tetragonal PbTiO<sub>3</sub> by GGA-PBEsol → lattice parameter a 3.875 angstrom, theoretical density 7.997 g/cc, mean NN distance 1.999 angstrom, shortest interatomic distance involving Pb 2.509 angstrom [lab value: a = 3.903, c = 4.154 Å (tetragonal perovskite, 293 K), density 7.94 g/cm³]
GaAlNAs (space group P3m1) by r²SCAN+rVV10 → calculated band-gap energy 0.0 eV